Calculations on Ta3B4 in Immm with r2SCAN meta-GGA yield a root-mean-square displacement of tantalum atoms along a at 298 K of 0.042 Å, a square root of the b-axis mean-square displacement of Ta at 298 K of 0.044 Å, a root-mean-square displacement of tantalum along the c axis at 298 K of 0.042 Å, a root-mean-square displacement of boron atoms along a at 298 K of 0.058 Å, a square root of the b-axis mean-square displacement of B at 298 K of 0.060 Å and a root-mean-square displacement of boron along the c axis at 298 K of 0.060 Å.

Calculations on AlIrF6 in R-3 with r2SCAN meta-GGA yield a root-mean-square displacement of aluminum along the c axis at 298 K of 0.069 Å, an rms vibrational amplitude of aluminum in a direction perpendicular to c at 298 K of 0.072 Å, a root-mean-square displacement of iridium along the c axis at 298 K of 0.063 Å, an rms vibrational amplitude of iridium in a direction perpendicular to c at 298 K of 0.065 Å, a root-mean-square displacement of fluorine along the c axis at 298 K of 0.098 Å and an rms vibrational amplitude of fluorine in a direction perpendicular to c at 298 K of 0.092 Å.

With r2SCAN meta-GGA, we obtain for BaPt4As6 in C2/c a root-mean-square displacement of barium atoms along a at 298 K of 0.075 Å, a square root of the b-axis mean-square displacement of Ba at 298 K of 0.098 Å, a root-mean-square displacement of barium along the c axis at 298 K of 0.109 Å, a root-mean-square displacement of platinum atoms along a at 298 K of 0.066 Å, a square root of the b-axis mean-square displacement of Pt at 298 K of 0.064 Å and a root-mean-square displacement of platinum along the c axis at 298 K of 0.065 Å.

Calculations on Ti3SiO in Cmcm with r2SCAN meta-GGA yield a root-mean-square displacement of titanium atoms along a at 298 K of 0.061 Å, a square root of the b-axis mean-square displacement of Ti at 298 K of 0.064 Å, a root-mean-square displacement of titanium along the c axis at 298 K of 0.058 Å, a root-mean-square displacement of silicon atoms along a at 298 K of 0.067 Å, a square root of the b-axis mean-square displacement of Si at 298 K of 0.066 Å and a root-mean-square displacement of silicon along the c axis at 298 K of 0.060 Å.

Calculations on MnGeSe3 in R-3 with r2SCAN+rVV10 yield a root-mean-square displacement of manganese along the c axis at 298 K of 0.130 Å, an rms vibrational amplitude of manganese in a direction perpendicular to c at 298 K of 0.101 Å, a root-mean-square displacement of germanium along the c axis at 298 K of 0.131 Å, an rms vibrational amplitude of germanium in a direction perpendicular to c at 298 K of 0.097 Å, a root-mean-square displacement of selenium along the c axis at 298 K of 0.130 Å and an rms vibrational amplitude of selenium in a direction perpendicular to c at 298 K of 0.108 Å.

Calculations on metavariscite-type InPO4·2H2O with r2SCAN meta-GGA yield a root-mean-square displacement of indium atoms along a at 298 K of 0.082 Å, a square root of the b-axis mean-square displacement of In at 298 K of 0.080 Å, a root-mean-square displacement of indium along the c axis at 298 K of 0.088 Å, a root-mean-square displacement of hydrogen atoms along a at 298 K of 0.153 Å, a square root of the b-axis mean-square displacement of H at 298 K of 0.176 Å and a root-mean-square displacement of hydrogen along the c axis at 298 K of 0.182 Å.

Calculations on LaCuSe2 in P21/c with r2SCAN meta-GGA yield a root-mean-square displacement of selenium atoms along a at 298 K of 0.095 Å, a square root of the b-axis mean-square displacement of Se at 298 K of 0.088 Å and a root-mean-square displacement of selenium along the c axis at 298 K of 0.092 Å.

With r2SCAN+rVV10, we obtain for BaLaAgTe2Se in Cmcm a root-mean-square displacement of selenium atoms along a at 298 K of 0.098 Å, a square root of the b-axis mean-square displacement of Se at 298 K of 0.108 Å and a root-mean-square displacement of selenium along the c axis at 298 K of 0.093 Å.

Calculations on PbFCl-type SrBrF with r2SCAN meta-GGA yield a root-mean-square displacement of strontium along the c axis at 298 K of 0.117 Å, an rms vibrational amplitude of strontium in a direction perpendicular to c at 298 K of 0.092 Å, a root-mean-square displacement of bromine along the c axis at 298 K of 0.119 Å, an rms vibrational amplitude of bromine in a direction perpendicular to c at 298 K of 0.112 Å, a root-mean-square displacement of fluorine along the c axis at 298 K of 0.116 Å and an rms vibrational amplitude of fluorine in a direction perpendicular to c at 298 K of 0.104 Å.

Calculations on TlSmS2 in R-3m with r2SCAN+rVV10 yield a root-mean-square displacement of thallium along the c axis at 298 K of 0.151 Å, an rms vibrational amplitude of thallium in a direction perpendicular to c at 298 K of 0.147 Å, a root-mean-square displacement of samarium along the c axis at 298 K of 0.104 Å, an rms vibrational amplitude of samarium in a direction perpendicular to c at 298 K of 0.083 Å, a root-mean-square displacement of sulfur along the c axis at 298 K of 0.100 Å and an rms vibrational amplitude of sulfur in a direction perpendicular to c at 298 K of 0.096 Å.

With r2SCAN meta-GGA, we obtain for Ti3Ni4Bi2Sb2 in I-42m a root-mean-square displacement of titanium along the c axis at 298 K of 0.071 Å, an rms vibrational amplitude of titanium in a direction perpendicular to c at 298 K of 0.069 Å, a root-mean-square displacement of nickel along the c axis at 298 K of 0.072 Å, an rms vibrational amplitude of nickel in a direction perpendicular to c at 298 K of 0.072 Å, a root-mean-square displacement of bismuth along the c axis at 298 K of 0.064 Å and an rms vibrational amplitude of bismuth in a direction perpendicular to c at 298 K of 0.078 Å.

With r2SCAN+rVV10, we obtain for AuSe2O5 in C2/c a root-mean-square displacement of gold atoms along a at 298 K of 0.112 Å, a square root of the b-axis mean-square displacement of Au at 298 K of 0.104 Å, a root-mean-square displacement of gold along the c axis at 298 K of 0.120 Å, a root-mean-square displacement of selenium atoms along a at 298 K of 0.108 Å, a square root of the b-axis mean-square displacement of Se at 298 K of 0.101 Å and a root-mean-square displacement of selenium along the c axis at 298 K of 0.112 Å.

Calculations on LiSCN in Pnma with r2SCAN+rVV10 yield a root-mean-square displacement of lithium atoms along a at 298 K of 0.154 Å, a square root of the b-axis mean-square displacement of Li at 298 K of 0.179 Å, a root-mean-square displacement of lithium along the c axis at 298 K of 0.161 Å, a root-mean-square displacement of carbon atoms along a at 298 K of 0.119 Å, a square root of the b-axis mean-square displacement of C at 298 K of 0.129 Å and a root-mean-square displacement of carbon along the c axis at 298 K of 0.113 Å.

Calculations on CaSn2O3 in Pnma with r2SCAN+rVV10 yield a root-mean-square displacement of calcium atoms along a at 298 K of 0.090 Å, a square root of the b-axis mean-square displacement of Ca at 298 K of 0.112 Å, a root-mean-square displacement of calcium along the c axis at 298 K of 0.097 Å, a root-mean-square displacement of tin atoms along a at 298 K of 0.090 Å, a square root of the b-axis mean-square displacement of Sn at 298 K of 0.116 Å and a root-mean-square displacement of tin along the c axis at 298 K of 0.108 Å.

With r2SCAN meta-GGA, we obtain for La2SeSF2 in P4mm a root-mean-square displacement of fluorine along the c axis at 298 K of 0.096 Å and an rms vibrational amplitude of fluorine in a direction perpendicular to c at 298 K of 0.102 Å.

Calculations on La2W3O12 in C2/c with r2SCAN meta-GGA yield a root-mean-square displacement of oxygen atoms along a at 298 K of 0.110 Å, a square root of the b-axis mean-square displacement of O at 298 K of 0.109 Å and a root-mean-square displacement of oxygen along the c axis at 298 K of 0.114 Å.

With r2SCAN meta-GGA, we obtain for Al2SbO6 in P42/mnm a root-mean-square displacement of aluminum along the c axis at 298 K of 0.055 Å, an rms vibrational amplitude of aluminum in a direction perpendicular to c at 298 K of 0.066 Å, a root-mean-square displacement of antimony along the c axis at 298 K of 0.047 Å, an rms vibrational amplitude of antimony in a direction perpendicular to c at 298 K of 0.056 Å, a root-mean-square displacement of oxygen along the c axis at 298 K of 0.061 Å and an rms vibrational amplitude of oxygen in a direction perpendicular to c at 298 K of 0.069 Å.

With r2SCAN+U, we obtain for C8H8N2Na2O14U in P-1 a root-mean-square displacement of nitrogen atoms along a at 298 K of 0.118 Å, a square root of the b-axis mean-square displacement of N at 298 K of 0.117 Å, a root-mean-square displacement of nitrogen along the c axis at 298 K of 0.112 Å, a root-mean-square displacement of hydrogen atoms along a at 298 K of 0.226 Å, a square root of the b-axis mean-square displacement of H at 298 K of 0.216 Å and a root-mean-square displacement of hydrogen along the c axis at 298 K of 0.201 Å.

With r2SCAN+U, we obtain for CoGe(BO3)2 in R-3 a root-mean-square displacement of oxygen along the c axis at 298 K of 0.076 Å and an rms vibrational amplitude of oxygen in a direction perpendicular to c at 298 K of 0.061 Å.

Calculations on Ti3InN in Cmcm with r2SCAN meta-GGA yield a root-mean-square displacement of nitrogen atoms along a at 298 K of 0.063 Å, a square root of the b-axis mean-square displacement of N at 298 K of 0.073 Å and a root-mean-square displacement of nitrogen along the c axis at 298 K of 0.068 Å.

With r2SCAN meta-GGA, we obtain for K2Ca(SO4)2·H2O in P21/m a root-mean-square displacement of potassium atoms along a at 298 K of 0.164 Å, a square root of the b-axis mean-square displacement of K at 298 K of 0.124 Å, a root-mean-square displacement of potassium along the c axis at 298 K of 0.144 Å, a root-mean-square displacement of calcium atoms along a at 298 K of 0.099 Å, a square root of the b-axis mean-square displacement of Ca at 298 K of 0.096 Å and a root-mean-square displacement of calcium along the c axis at 298 K of 0.108 Å.

With r2SCAN meta-GGA, we obtain for Sr3ZnPtO6 in R-3c a root-mean-square displacement of oxygen along the c axis at 298 K of 0.097 Å and an rms vibrational amplitude of oxygen in a direction perpendicular to c at 298 K of 0.091 Å.

Calculations on LiInW2O8 in C2/c with r2SCAN meta-GGA yield a root-mean-square displacement of lithium atoms along a at 298 K of 0.129 Å, a square root of the b-axis mean-square displacement of Li at 298 K of 0.174 Å, a root-mean-square displacement of lithium along the c axis at 298 K of 0.120 Å, a root-mean-square displacement of indium atoms along a at 298 K of 0.067 Å, a square root of the b-axis mean-square displacement of In at 298 K of 0.079 Å and a root-mean-square displacement of indium along the c axis at 298 K of 0.077 Å.

With r2SCAN+rVV10, we obtain for AgAlSiSe4 in I-4 a root-mean-square displacement of silver along the c axis at 298 K of 0.155 Å, an rms vibrational amplitude of silver in a direction perpendicular to c at 298 K of 0.148 Å, a root-mean-square displacement of aluminum along the c axis at 298 K of 0.104 Å, an rms vibrational amplitude of aluminum in a direction perpendicular to c at 298 K of 0.111 Å, a root-mean-square displacement of silicon along the c axis at 298 K of 0.098 Å and an rms vibrational amplitude of silicon in a direction perpendicular to c at 298 K of 0.096 Å.